Computed values

NaHgInBr6 [P312] was studied in r2SCAN meta-GGA, where its lowest optical phonon frequency at Γ (imaginary shown as negative) equals 26.53 cm-1, its mean electronic dielectric constant ε_∞ equals 3.764 and its long-wavelength refractive index n_∞ averaged over polarisation directions equals 1.940. InGa2N2As [P3m1, No. 156] (under biaxial strain of +3.6% in the (10-10) plane) was studied in GGA-PBEsol, where its lowest optical phonon frequency at Γ (imaginary shown as negative) equals 59.63 cm-1. InGaPSb [Pmm2, No. 25] (under biaxial strain of +3% in the (100) plane) was studied in GGA-PBEsol, where its lowest optical phonon frequency at Γ (imaginary shown as negative) equals 55.85 cm-1, its mean κ_lat (T = 300 K) equals 13.64 W m⁻¹ K⁻¹ and its isotopically pure lattice thermal conductivity κ_pure at room temperature, averaged over x, y and z equals 13.83 W m⁻¹ K⁻¹. CsMg4PAs2 [P4/mmm, No. 123] was studied in PET-MAD-S 1.6+D3(BJ) (machine-learned potential), where its lowest optical phonon frequency at Γ (imaginary shown as negative) equals 49.53 cm-1, its mean κ_lat (T = 300 K) equals 3.010 W m⁻¹ K⁻¹, its 300 K lattice thermal conductivity (LTC) transverse to the c axis equals 3.939 W m⁻¹ K⁻¹, its κ_ph ∥ c at room temperature equals 1.152 W m⁻¹ K⁻¹ and its isotopically pure lattice thermal conductivity κ_pure at room temperature, averaged over x, y and z equals 3.069 W m⁻¹ K⁻¹.